Simulation summary

r2SCAN meta-GGA predicts that Mn2BaO3 (Fdd2) has a net spin moment of 0.00 μB/atom.